Computed values

hybrid DFT (HSE06) gives O_i in the interfacial region of HfO2 on Si(001) (0.5 Å into the amorphous HfO2 from interface 1, the upper (001) face of Si against HfO2, bonded to 1 Hf + 2 Si at charge 0, bonded to 1 Hf + 1 Si at charge -2) (remark: one site in one model; shallow levels aren't counted; the defect moves or rebonds away from this site) a stable charge across the gap of Si of 0.00 e.
r2SCAN ΔSCF on r2SCAN+rVV10 geometries gives a C atom (in C6H17HfN3; bonded to 2 H, N and Hf) of the adsorbed product of the step O-Hf(NMe2)3* + O → O-Hf(NMe2)2(NMeCH2)* + OH (earlier: Hf(NMe2)4 binds at O-H and loses NMe2 as HNMe2) on hydroxylated (-111) face of monoclinic-phase HfO2 bearing 2.3 terminal and 2.3 bridging OH groups per square nanometer (adsorbate coverage of 0.76 per nm²) (remark: its lab check passed, but had no case like this; the product may have lower forms; less sure, as electrons probably drifted into a level that the hole pulls down; about the mean of a spin-split line) a core-level C 1s binding energy (from the vacuum level of the adsorbate-free surface, calibrated to one measured line) of 289.64 eV.
RPBE//rev-vdW-DF2 gives the dissociation of Ta(CH3)3Cl2* into Ta(CH3)2Cl2* and CH3* on the Al-terminated Al3Ta(110) slab precovered by CH3CH(CH2)CH3 at 3.6 per nm² (slab cell with a surface area of 1.4 nm²) (remark: DFT didn't follow the whole path; the reactant is unbound in this method, so this means little) an activation barrier from the adsorbed reactant of 1.81 eV.
rev-vdW-DF2 predicts that Bi(O2CCF3)3 in the solid state (molecules joined by long bonds, space group P21/c, 4 formula units per primitive cell) has a mean Bi-O bond length of 2.407 Å, a shortest intermolecular F-C contact of 2.98 Å, a shortest intermolecular O-C contact of 3.11 Å, a shortest intermolecular F-O contact of 2.83 Å and a shortest intermolecular Bi-O contact of 2.41 Å.
r2SCAN-D4//ωB97X-D3(BJ) predicts that the gas-phase protolysis Ti(CH3)2Cp2 + N2H4 → Ti(NH2NH)(CH3)Cp2 + CH4 (remark: the same calculation in ωB97M-V missed its lab check on activation energies) has an activation enthalpy at 298 K (from separated reactants, singlet path) of 82.7 kJ/mol.
DFT-PBEsol gives the band of the rock of CH3 bonded to Si (mixed with the antisymmetric Si-C stretch of CH3 bonded to Si; the 2nd highest in wavenumber of 3 such; 2 modes per cell) at the reacting site after the step O-H* + SiMe3(NMe2) → O-SiMe3* + HNMe2 on TiN(111) with a full layer of O where the next N would be and H on 1/3 of those O (0.9 nm² per periodic cell) (remark: such values missed their lab check in r2SCAN+rVV10; an idealized termination; the product may have lower forms) a harmonic wavenumber (intensity-weighted mean) of 749 cm-1.
r2SCAN+rVV10//rev-vdW-DF2 gives atomic O adsorbed on Si-terminated tetragonal WSi2(112) precovered with 14.5 O per nm² (1.24 nm² cell) (remark: the same calculation in rev-vdW-DF2 missed its lab check on clean surfaces; the surface itself rearranges; the layer rearranges into a higher form than its reference, and a lower one may exist; the layer has a lower arrangement that the search missed; may include a further rebuilding of the surface) a formation energy (against H2O(g) and H2(g)) of -1.47 eV and a change in adsorption energy from the clean surface (positive if weaker) of -0.40 eV.
ωB97X-D3(BJ) predicts that the entrance complex for the HfI3 + SiCl3I abstraction channel of the gas-phase HfI4 + SiCl3 reaction (total electron spin 1/2) has an entropy at 298 K and 1 bar relative to the separated reactants of -172.5 J/(mol K), a Hf-Si distance (additional bond between the two reactants) of 3.01 Å, a Hf-Si Mayer bond order (additional bond between the two reactants) of 0.30, a total Hirshfeld charge on the first reactant's atoms of 0.06 e and a net spin population on the first reactant's atoms of 0.43.
r2SCAN on HSE06 geometries predicts that a pair made of substitutional N and substitutional Ge in cubic diamond (C) (charge 0, spin 1/2, about Cs symmetry, nucleus: C with 4 C at 1.53 to 1.55 Å, 2.34 Å from the atom with the most spin, mean of 2 alike) (remark: in a test radical the isotropic part was over 25% off the all-electron value) has an isotropic ¹³C hyperfine coupling a of 43.4 MHz and an axial ¹³C hyperfine coupling b (A∥ = a + 2b) of 3.43 MHz.
DFT (r2SCAN) predicts that an unsupported (010) film with a thickness of 3 nm, made of NiSi (Pnma) (18-atomic-layer slab, ordered H adsorption on the top side at a coverage of 3.5 × 10¹⁴ atoms/cm², conduction along [100] at 300 K) (remark: not checked against measurements) has a ballistic conductance per width (Fermi level shifted by -0.2 eV) of 18.3 G₀/nm, a ballistic conductance per width (Fermi level shifted by -0.1 eV) of 18.6 G₀/nm, a ballistic conductance per width (Fermi level shifted by +0.1 eV) of 21.2 G₀/nm and a ballistic conductance per width (Fermi level shifted by +0.2 eV) of 22.3 G₀/nm.
PBEsol on HSE06 geometries predicts that a pair made of a Zr atom occupying an Al lattice site and an O atom occupying a N lattice site in AlN (charge 0, spin 1, about Cs symmetry, nucleus: Al with 4 N at 1.84 to 1.90 Å, 3.26 Å from the atom with the most spin, mean of 2 alike) (remark: the ground state is unsure; the isotropic part lacks core polarization) has an isotropic ²⁷Al hyperfine coupling a of 14.2 MHz and an axial ²⁷Al hyperfine coupling b (A∥ = a + 2b) of 0.81 MHz.
PBEsol on rescaled r2SCAN geometries predicts that a free-standing [110] NW (diameter 0.8 nm) of OsAl (Pm-3m) (longitudinal transport at 300 K, one 16-atom Al8Os8 unit per period) (remark: not checked against measurements; partly reconstructed from the ideal cut; functionals differ widely on its moments; its moments gain little, and may vanish with more k-points) has a ballistic conductance of 5.28 G₀, a ballistic conductance per cross-sectional area of 0.806 ×10¹⁵ S/m², a ratio to the bulk's ballistic conductance per area of 0.588 and a ratio to the bulk's conductivity (at the same constant relaxation time) of 0.281.
r2SCAN+rVV10 predicts that one Cl2 molecule in GeS2 in the amorphous state (at the bottleneck in one periodic cell, closest contact 3.06 Å between Cl of the gas and S of the glass, opening centred 1.91 Å from the nearest atom of the undisturbed structure) (remark: a learned potential made the glass; for the intact gas, which may also react with the glass) has a length of the hop over the barrier of 1.5 Å, a largest net move of an atom of the glass in the hop over the barrier of 1.4 Å, a barrier of that single hop from its shallower side (at coarser settings) of 0.10 eV and a barrier of that single hop from its deeper side (at coarser settings) of 0.15 eV.
RPBE//rev-vdW-DF2 gives the reaction Ir(acac)3* → Ir(CH3C(O)CC(CH3)O)(acac)2* + H* on Ir(211) precovered with 1.1 acac per nm² (1.82 nm² cell, acac: acetylacetonate) (remark: the reactant is unbound in this method, so this means little) an activation barrier from the adsorbed reactant of 0.92 eV.
DD-r2SCAN + one-dimensional multiphonon theory with HSE06 coupling predicts that a P atom occupying an O lattice site in monoclinic Ga2O3 (on the O site with 4 Ga neighbours at a mean 2.01 Å, and after taking an electron on the O site with 3 Ga neighbours at a mean 1.87 Å, net spin 0 μB at charge +7 and 1 μB at charge +6) (remark: it has rearranged away from the named sites; the same atoms are lower as another defect; one charge is never the lowest (negative U); an unsure charge correction; one vibration describes it poorly; from an extrapolated curve; near or past the s-wave limit, so it only shows fast capture; such values missed their lab check badly, and real capture can be far faster) has a direct multiphonon capture cross-section at 300 K (electron capture at charge +7) of 2.2e-12 cm².
ωB97X-D3(BJ) gives W(CH3)6 + HCOOH → W(HCOO)(CH3)5 + CH4 (gas-phase protonolysis) a W-O distance (new bond in the first product) of 2.25 Å, a W-O Mayer bond order (new bond in the first product) of 0.96, a Hirshfeld charge on the W in the first product of 0.65 e, a H-C distance (new bond in the second product) of 1.10 Å and a H-C Mayer bond order (new bond in the second product) of 1.00.
r2SCAN+rVV10 gives a single Sb adatom on W(211) (remark: this method missed its lab check on barriers; the program warned about an electronic state; the slab's magnetism may be an artefact) a hopping diffusion barrier in the easiest direction of 0.447 eV and a hopping diffusion barrier in the second easiest direction of 1.416 eV.
RPBE predicts that an ordered alloy with Si on 1 of 8 P sites in InP (F-43m) (neutral In8P7Si cell of symmetry F-43m, in shear on (111) along [11-2], other stresses relaxed) (remark: not checked against measurements; earlier instabilities weren't tested) has an ideal shear strength (first peak of the true stress) of 4.06 GPa, an engineering shear strain at the peak stress of 38.5 % and a change in the ideal shear strength from the pure host's of -7.9 %.
r2SCAN+rVV10 predicts that perovskite-phase BaZrO3 with 2 sodium substituted for barium and 1 oxygen vacancy for every 8 formula units (Pmm2 symmetry, lowest in energy of the configurations tested, relaxed at zero stress) (remark: not checked against measurements) has a calculated band gap of 2.93 eV.
DFT-PBEsol gives the band of the bend of OH bonded to Ga and In (the 2nd highest in wavenumber of 3 such; one mode per cell) at the reacting site after the step O-H* + AlMe3 → O-AlMe2* + CH4 on a-InGaZnO4 surface at a coverage of 6.9 OH/nm² (1.2 nm² per periodic cell) (remark: not checked against measurements; one small patch, and a learned potential made the glass; the product may have lower forms) an infrared intensity (per cell, field normal to the surface) of 29 km/mol.
optB88-vdW//rev-vdW-DF2 predicts that surface Al–CH3CH(CH2)CH3 bond scission, Al(CH3CH(CH2)CH3)2(CH2CHCH2)* → Al(CH3CH(CH2)CH3)(CH2CHCH2)* + CH3CH(CH2)CH3*, on the Al-terminated (10-11) surface of Ni2Al3 (remark: the same calculation in rev-vdW-DF2 missed its lab check; the barrier may be too low, as DFT didn't follow the whole path) has an activation barrier from the adsorbed reactant of 0.36 eV and an energy of the transition state relative to the gas-phase reactant of -2.17 eV.
optB88-vdW//rev-vdW-DF2 predicts that the reaction SiH3N(CH3)2* → SiH2N(CH3)2* + H* on Si-terminated TaSi2(10-12) precovered with 7.9 CH3O per nm² (slab cell with a surface area of 1.53 nm²) (remark: the same calculation in rev-vdW-DF2 missed its lab check on clean surfaces' barriers; the surface itself rearranges; the layer rearranges into a lower form than its reference; an adsorbed state may be short-lived; it may split as it lands; the layer has a lower arrangement that the search missed; counts from the reactant's rearranged layer; the top may be too high, as its layer is in a higher form than the reactant's; the search may have missed a lower arrangement of the layer; may include a further rebuilding of the surface) has an activation barrier from the adsorbed reactant of 1.46 eV.
DD-PBE0 on HSE06 geometries gives Au at an interstitial site in GaN (charge 0, spin 1/2, about C1 symmetry, nucleus: Ga with 4 N at 1.93 to 1.95 Å, 4.92 Å from the atom with the most spin) (remark: the isotropic part lacks core polarization) an isotropic ⁶⁹Ga hyperfine coupling a of 91.7 MHz and an axial ⁶⁹Ga hyperfine coupling b (A∥ = a + 2b) of 4.11 MHz.
r2SCAN+rVV10 with HSE06 band edges gives Nb on Mg's site in Mg3CdTe4 (P-43m) (an ordered alloy, in the growth that favours it most, with chemical potentials relative to the elements of -0.17 eV for Nb and -1.2 eV for Mg) (remark: not checked against measurements) a formation energy with Fermi level at valence band top (charge +2) of 0.10 eV, a formation energy with Fermi level at valence band top (charge +1) of 0.49 eV, a formation energy with Fermi level at valence band top (charge 0) of 2.47 eV, a formation energy with Fermi level at valence band top (charge -1) of 5.27 eV, a formation energy with Fermi level at valence band top (charge -2) of 8.56 eV and a formation energy with Fermi level in mid gap of 1.87 eV.